Simulation summary

- cubic diamond (carbon), carbon self-interstitial complexed with a carbon self-interstitial, charge -1, spin 1/2, about C1 symmetry, nucleus: C with 3 C at 1.28 to 1.38 Å, part of the defect, 2.4 Å from the atom with the most spin: r2SCAN on HSE06 geometries integrated spin magnetization in the atom's Voronoi volume 0.041 electrons